With optB86b-vdW, we obtain for CaSrN (R-3m) an enthalpy of formation of -0.79 eV per atom. With r2SCAN+rVV10, we obtain for ZnMg2Sb2 (P3m1) an enthalpy of formation of -0.33 eV per atom. Calculations on ScWO3F3 (R3) with r²SCAN yield an enthalpy of formation of -3.24 eV per atom. With r²SCAN, we obtain for AgBaGe3 (I4mm) an enthalpy of formation of -0.34 eV per atom. With r2SCAN+rVV10, we obtain for Cu3Se2S (Cmcm) an enthalpy of formation of -0.23 eV per atom. Calculations on BiPb4 (R-3m) with r2SCAN+rVV10 yield an enthalpy of formation of 0.04 eV per atom. With r²SCAN, we obtain for NaLi2AsS4 (I-42m) an enthalpy of formation of -0.96 eV per atom. Calculations on TiInS2 (R-3m) with r2SCAN+rVV10 yield an enthalpy of formation of -1.20 eV per atom.